Calculated properties

formula & symmetry & case & method & remark & result \\
\hline
monoclinic ZrO$_2$ & #14 & vacancy-Ta pair ($\mathrm{V_{O}}$–$\mathrm{Ta_{Zr}}$), charge 0, spin 1/2, on the O site with 4 Zr at a mean 2.21 Å, about C1 symmetry, nucleus: O with 4 Zr at 2.11 to 2.34 Å, 3.89 Å from the atom with the most spin & PBEsol on HSE06 geometries & - & isotropic ¹⁷O hyperfine constant A$_{iso}$ -1.74 MHz; anisotropic part b of the ¹⁷O hyperfine interaction (A∥ = a$_{iso}$ + 2b) -2.29 MHz; C$_Q$(¹⁷O) -1.29 MHz; ∫(ρ↑ − ρ↓) dV over the atom's Voronoi cell 0.026 electrons \\
a-SiO$_2$ with an areal fluorine density of 4.1×10¹⁴ cm⁻² & - & etch step (*O)3SiF + Cl(g) → (*O)2SiClF + *O• (Cl• breaking the Si-O back bond, from the Si side), initial bond lengths at one Si site: Si–F 1.56 Å, Si–O 1.61, 1.62, 1.63 Å, cell area 1.45 nm² & transition-state theory on HSE06-D3(BJ)//r2SCAN+rVV10 with a ωB97M-V cluster correction & r2SCAN+rVV10 missed its lab check on barriers; one patch of a glass that a learned potential made; one site of one small amorphous model; semilocal DFT tends to lower or remove radicals' barriers; the surface is metastable, as it has a lower form & log10 of the unimolecular rate constant in s⁻¹ at 25 °C, adsorbed state to transition state -10.5; log10 of the unimolecular rate constant in s⁻¹ at 250 °C, adsorbed state to transition state -0.8 \\
the reaction CH3CH(CH3)OH* → CH3C(CH3)OH* + H* on Ru(0001) precovered with 2.9 PF3 per nm² & - & 1.02 nm² cell & rev-vdW-DF2 & this method missed its lab check on clean surfaces' barriers; any barrier to entering the layer is left out & E$_a$,app (from the gas-phase reactant) -0.27 eV \\
amorphous oxide with a metal composition of In:Ga:Zn = 4:1:1 & - & In atom (bonded to 6 O; 3.79 Å from the defect) at an O vacancy holding one H (charge -1; as H on metal; the missing O was bonded to 4 In; nearest metals In at 1.9 Å, In at 1.9 Å, In at 2.2 Å, In at 2.7 Å and In at 3.9 Å) & HSE06 on r2SCAN geometries & such values missed their lab check, which had only other elements; a learned potential made the glass; it may ionize in a larger cell; metals trap two of the electrons, and in HSE06 such forms are almost never as stable as charge +1 & ¹¹⁵In NMR quadrupolar coupling parameter C_Q 213 MHz \\
amorphous oxide with a metal composition of In:Ga:Zn = 1:3:2 & - & O atom (neighbours Ga at 1.81 Å (which has 4 O), Ga at 1.86 Å (4 O), Zn at 1.97 Å (4 O)), undefected host, quenched structure no. 6, broadening width 1 eV, energies corrected to reproduce the experimental peak in ZnO & LAK with a full core hole on r2SCAN geometries & such values missed their lab check; a learned potential made the glass & oxygen K-edge XAS onset (0.25 Mb cross-section threshold) 532.50 eV; O K-edge XAS centroid (528–548 eV) 538.60 eV; oxygen K-edge absorption peak energy (1st of 2 peaks) 535.4 eV; O K-edge photoabsorption peak location (no. 2 of 2) 536.8 eV \\
a free-standing (001) film of 6 cation layers cut from polar orthorhombic (Pca21) Hf0.5Zr0.5O2 & - & polar axis c, Hf and Zr in alternate planes, 1×2 cell, with 2 × (OH⁻ added on the positive face and H⁺ added on the negative face), doped with 2 Lu for Hf and 1 O vacancy per 53 Å² cell, dopants in the middle layers & r2SCAN on r2SCAN+rVV10 geometries & not checked against measurements; includes a rearrangement of a face; sensitive to the arrangement of H; its sign can depend on which middle layer the dopants took & change in the vacuum level difference across the slab relative to the undoped slab (positively polarised face minus negatively polarised face) -1.21 eV \\
bare Cu(100) & - & ordered monolayer of the carboxylic acid C7H5F9O2 (R-COOH → RCOO* + ½ H2, R = 1H,1H,2H,2H-perfluorohexyl), 2.63 molecules per nm², 1 per cell & rev-vdW-DF2 & this kind of calculation missed its lab check; such tilts were far too large & cant angle of the chains from the surface normal 56 degrees \\
a-GaZnO (Ga:Zn = 2:1) & - & O atom (bonded to 2 Ga and 1 Zn; 2.91 Å from the defect) at an O vacancy holding one H (charge -1; as H on metal; the missing O was bonded to 2 Ga and 2 Zn; nearest metals Ga at 1.8 Å, Zn at 2.1 Å, Zn at 2.1 Å, Ga at 2.4 Å and Ga at 3.3 Å) & LAK on r2SCAN geometries & such values missed their lab check; a learned potential made the glass; metals trap two of the electrons; includes a lasting rearrangement of the glass & NQCC C_Q for ¹⁷O 5.46 MHz \\